DFT results

BaAg₂GeSeS₃ (space group P1), (11-1)-oriented surface, Ag-terminated, with 2 S beneath, from the bulk band edges / HSE / CBM depth below vacuum 3.6 eV